First-principles data

Zr_Hf in CaHf2Ir2 (I4/mmm) (substituted fraction x = 1/10) was studied in BEEF-vdW (remark: doubtful: it includes the strain energy of another functional's geometry), where its substitution energy equals 0.16 eV.

Zr_Sc in LaSc2Zn (P4/mmm) (substituted fraction x = 1/16) was studied in GGA-PBEsol, where its density of states within about 0.4 eV of the Fermi level equals 1.168 states/eV per atom.

Pb_Mg (14-fold site) in Mg3La4Ge (P4/mmm) (substituted fraction x = 1/12) was studied in r2SCAN+SOC, where its substitution energy equals -1.48 eV.

Within GGA-PBEsol, Zr3Rh2NiGa3 (P-62m) is found to have an elastic constant C33 of 203.0 GPa, an elastic constant C44 of 89.85 GPa, a Poisson's ratio (Hill average) of 0.314, a longitudinal speed of sound in a polycrystal of 5.476 km/s, a transverse speed of sound in a polycrystal of 2.853 km/s and an elastic Debye temperature of 376.2 K.

Neutral Ti_Rh in TiRh4Zn2Ge (P4/mmm) (periodic cell with 32 atoms) was studied in rev-vdW-DF2, where its density of states within about 0.4 eV of the Fermi level equals 0.458 states/eV per atom.

Within r2SCAN+D3(BJ), a sheet of V2CrS6 (C2/m) (2 layers) (remark: doubtful: the cells may differ in a second way, such as a distortion that only some of them made, so their differences needn't come from the stated change) is found to have a work function of 5.99 eV.

Within vdW-DF2, neutral Co_Pd in FeCoPdNi (P4mm) (periodic cell with 32 atoms) is found to have a density of states within about 0.4 eV of the Fermi level of 1.087 states/eV per atom, a spin polarisation near the Fermi level of -62.14 %, a net spin moment of the cell of 43.72 μB and a largest spin moment on one atom of 2.655 μB.

YLuGe2O7 (C2) was studied in HSE06+BSE, where its refractive index at 589 nm with excitons equals 1.916.

The (100) surface of In2AlN3 (I-4m2) (10.1 Å film) was studied in LDA, where its computed band gap equals 0.65 eV.

a VBiO3(100) slab (Pnma) (t_film = 11.2 Å) was studied in HSE12, where its largest spin moment on one atom equals 1.628 μB.

Au2Bi2O2SeS (Imma) was studied in GGA-PBEsol, where its computed band gap equals 0.00 eV.

Within r²SCAN, neutral V_Co in ScCoCuSn (F-43m) (periodic cell with 32 atoms) is found to have a mean outward shift of the defect site's first shell of neighbours of 0.005 Å and a largest shift of a host atom of 0.040 Å.

Within r2SCAN+rVV10, Lu_Te (3-fold site) in GeAs2Te4 (R-3m) (substituted fraction x = 1/16) is found to have a lattice constant a of 4.080 Å, a lattice constant c of 39.91 Å, a mean distance from the doped site to its 3 nearest neighbours of 2.979 Å and a change in volume per atom of -1.294 %.

In the lab, bulk MgWO4 (wolframite, P2/c) shows a band gap of 4.06 eV (direct, optical absorption). Within PBE0@PBE, a monoclinic MgWO4(001) slab (t_film = 7.4 Å) is found to have a computed band gap of 5.34 eV.

Within r²SCAN, BaMgIn3 (I-4m2) is found to have a density of 5.697 g/cm³, a mean distance to the nearest neighbour of 3.080 Å and a mean distance from Ba to its 16 nearest neighbours of 3.842 Å.

Mo substituting for W (site 4 of 4) in NbW7 (P4/mmm) (1 in 28) was studied in optB86b-vdW (remark: doubtful: it includes the strain energy of another functional's geometry), where its substitution energy equals -0.03 eV.